At the r2SCAN+U+rVV10 level, NH₄VCl₄ in I4₁/a shows an energy of formation of -1.0 eV per atom.